Simulation summary

Q: What does r²SCAN+U give for monoclinic Bi2CoMnO6 [C2/c, monoclinic]?
A: The D_calc is 8.74 g/cm^3 and the decomposition energy ΔEd (compound minus competing phases) is 22 meV per atom.

Task: estimate the r2SCAN result for orthorhombic Mn2AlB4 [Immm, orthorhombic].
Answer: D_calc 5.09 g/cm^3, decomposition energy ΔEd (compound minus competing phases) 53 meV per atom, energy of cohesion 5.22 eV atom⁻¹ and Fermi-level density of states 0.21 per eV per atom

Task: estimate the r2SCAN result for rhombohedral Sc2GeTe [R-3m, rhombohedral].
Answer: D_calc 5.15 g/cm^3, decomposition energy ΔEd (compound minus competing phases) 20 meV per atom, energy of cohesion 4.73 eV atom⁻¹ and Fermi-level density of states 0.13 per eV per atom

Task: estimate the r²SCAN+U result for trigonal GdTiTaO6 [P312, trigonal].
Answer: D_calc 6.99 g/cm^3 and decomposition energy ΔEd (compound minus competing phases) 41 meV per atom

Q: What does r2SCAN give for Zr4SiC2 [Cmcm]?
A: The D_calc is 6.11 g/cm^3, the decomposition energy ΔEd (compound minus competing phases) is 58 meV per atom, the energy of cohesion is 6.99 eV atom⁻¹ and the Fermi-level density of states is 0.44 per eV per atom.

Task: estimate the r²SCAN+rVV10 result for rhombohedral Ga3O3(AsO4) [R3m, rhombohedral].
Answer: D_calc 5.20 g/cm^3, decomposition energy ΔEd (compound minus competing phases) 26 meV per atom and energy of cohesion 4.76 eV atom⁻¹

Q: What does r2SCAN give for orthorhombic Ba3P4 [Fdd2, orthorhombic]?
A: The D_calc is 4.18 g/cm^3, the decomposition energy ΔEd (compound minus competing phases) is -34 meV per atom and the energy of cohesion is 3.98 eV atom⁻¹.

Task: estimate the revTPSS result for Heusler Co2FeGe.
Answer: D_calc 9.03 g/cm^3 and Fermi-level density of states 0.53 per eV per atom

Q: What does r2SCAN give for orthorhombic HoCd3Pb [Imma, orthorhombic]?
A: The D_calc is 9.78 g/cm^3, the decomposition energy ΔEd (compound minus competing phases) is 35 meV per atom and the Fermi-level density of states is 0.38 per eV per atom.

Q: What does r2SCAN give for hexagonal YFeAl [P-62m, hexagonal]?
A: The D_calc is 4.96 g/cm^3, the decomposition energy ΔEd (compound minus competing phases) is 157 meV per atom, the energy of cohesion is 4.29 eV atom⁻¹ and the Fermi-level density of states is 0.80 per eV per atom.

Task: estimate the r2SCAN result for monoclinic Dy2Cr2C3 [C2/m, monoclinic].
Answer: D_calc 8.24 g/cm^3, decomposition energy ΔEd (compound minus competing phases) -25 meV per atom and Fermi-level density of states 0.41 per eV per atom

Task: estimate the r²SCAN+U result for rhombohedral MgNiGe2O6 [R3, rhombohedral].
Answer: D_calc 5.57 g/cm^3 and decomposition energy ΔEd (compound minus competing phases) 16 meV per atom

Task: estimate the r2SCAN result for tetragonal KCdAs [P4/nmm, tetragonal].
Answer: D_calc 4.55 g/cm^3, decomposition energy ΔEd (compound minus competing phases) -102 meV per atom and energy of cohesion 2.16 eV atom⁻¹

Q: What does r2SCAN give for KWSbO6 [Ima2]?
A: The D_calc is 5.35 g/cm^3, the decomposition energy ΔEd (compound minus competing phases) is -27 meV per atom and the energy of cohesion is 5.23 eV atom⁻¹.
Measurements on KWSbO6 (pyrochlore-related, Fd-3m) find a density of 5.4886 g/cm³ (powder, calculated from X-ray cell).

Task: estimate the r²SCAN+rVV10 result for orthorhombic MgPtP [Pnma, orthorhombic] (spin polarisation off).
Answer: D_calc 8.83 g/cm^3, energy of cohesion 4.51 eV atom⁻¹ and Fermi-level density of states 0.308 per eV per atom

Q: What does r2SCAN give for Pt5Zn2Sn [I4/mmm]?
A: The D_calc is 16.64 g/cm^3, the decomposition energy ΔEd (compound minus competing phases) is 56 meV per atom, the energy of cohesion is 4.78 eV atom⁻¹ and the Fermi-level density of states is 0.45 per eV per atom.

Q: What does r²SCAN+rVV10 give for orthorhombic KSb3O4Cl2 [Amm2, orthorhombic]?
A: The D_calc is 4.99 g/cm^3, the decomposition energy ΔEd (compound minus competing phases) is 27 meV per atom and the energy of cohesion is 3.90 eV atom⁻¹.

Q: What does r2SCAN give for orthorhombic Sc2SbS [Pnma, orthorhombic]?
A: The D_calc is 4.58 g/cm^3, the decomposition energy ΔEd (compound minus competing phases) is -10 meV per atom, the energy of cohesion is 5.01 eV atom⁻¹ and the Fermi-level density of states is 0.36 per eV per atom.

Q: What does r2SCAN give for orthorhombic Sc2Cu3Al5 [Cmc21, orthorhombic]?
A: The D_calc is 4.37 g/cm^3, the decomposition energy ΔEd (compound minus competing phases) is 20 meV per atom, the energy of cohesion is 4.20 eV atom⁻¹ and the Fermi-level density of states is 0.37 per eV per atom.

Q: What does r2SCAN give for orthorhombic LaRhGa4 [Cmcm, orthorhombic]?
A: The D_calc is 7.56 g/cm^3, the energy of cohesion is 4.14 eV atom⁻¹ and the Fermi-level density of states is 0.30 per eV per atom.

Task: estimate the r2SCAN result for rhombohedral HfTi2N2 [R-3m, rhombohedral].
Answer: D_calc 8.28 g/cm^3, decomposition energy ΔEd (compound minus competing phases) 63 meV per atom, energy of cohesion 6.67 eV atom⁻¹ and Fermi-level density of states 0.32 per eV per atom

Task: estimate the r2SCAN result for orthorhombic CdGaAsS [Pmm2, orthorhombic].
Answer: D_calc 4.97 g/cm^3 and energy of cohesion 2.95 eV atom⁻¹

Task: estimate the r²SCAN+rVV10 result for SrBeF4 [P21/c].
Answer: D_calc 3.96 g/cm^3, decomposition energy ΔEd (compound minus competing phases) -57 meV per atom and energy of cohesion 5.52 eV atom⁻¹

Task: estimate the r2SCAN result for CuCrTiS4 [Imma].
Answer: D_calc 3.95 g/cm^3, decomposition energy ΔEd (compound minus competing phases) -15 meV per atom, energy of cohesion 4.56 eV atom⁻¹ and Fermi-level density of states 0.03 per eV per atom
As measured, CuCrTiS4 (spinel, Fd-3m) has a density of 3.93 g/cm³ (X-ray density).